1. niobium vanadium nitride Nb$_{4}$VN$_{5}$ (#187): PBEsol computed band gap 0.00 eV
2. yttrium scandium nitride YSc$_{2}$N$_{3}$ (#12): PBE computed band gap 0.00 eV